Calculated properties

BaCu2Te2 (Pnma) was studied in HSE06, where its calculated minimum vertical gap between the valence and conduction bands equals 1.28 eV and its calculated band gap with SOC equals 1.10 eV.
Within HSE06, In3SBr7 (P3m1) is found to have a calculated minimum vertical gap between the valence and conduction bands of 3.31 eV.